* uncovered (110) face of molybdenum, surface Mo atom (bonded to 10 Mo, and to 2 C and Ru of the adsorbate; 0.1 Å above the adsorbate-free surface's top heavy atom; one of 2 alike) beside intact adsorbed RuCp2, surface coverage 0.89 nm⁻²: r²SCAN on r²SCAN+rVV10 geometries (remark: partly dissociated, with a bond stretched by over 18%) net Bader charge of the molybdenum atom in the ground state 0.33 e, Bader charge on core-ionised Mo, counting the hole's positive charge -0.13 e